First-principles data

Crystal, Symmetry, Case, Method, Result
dimorphite (tetraarsenic trisulfide), -, (001)-plane biaxial strain: +0.5%, DD-r²SCANH, calculated bandgap 3.58 eV
In2CdTe2, P21/m, -, PBEsol, E_f -0.15 eV/atom
BiSn₂SbTe₅, P1, -, LAK, R at 589 nm 59.96 %; real refractive index (589 nm) 3.825; extinction coefficient at 589 nm 3.864; real refractive index (193 nm) 1.308; extinction coefficient at 193 nm 1.300
FeCo3Ni4, Immm, -, PBEsol+SOC, net spin moment 1.25 μB per atom